Task: estimate the LAK result for a Sn-on-P substitution (site 2 of 5) in Al<sub>4</sub>As<sub>3</sub>Ga<sub>4</sub>P<sub>5</sub> (space group Cm) (1 out of 10) (remark: doubtful: the moment doesn't fit the electron count, so bands are partly filled on this k-mesh).
Answer: net spin magnetisation per cell 0.778 Bohr magnetons and maximum local spin moment 0.315 Bohr magnetons

Task: estimate the DFT-PBEsol result for Li2AuP (space group P63/mmc).
Answer: calculated energy band gap 0.00 eV

Task: estimate the DFT-PBEsol result for a (100) film of HfO2 (about 7 Å thick, with S for the outermost O).
Answer: work function Φ 4.21 eV

Q: What does r2SCAN+rVV10 give for a freestanding sheet of Mo3ReS8 (space group Cm) (2-layer slab) (remark: doubtful)?
A: The work function Φ is 4.45 eV.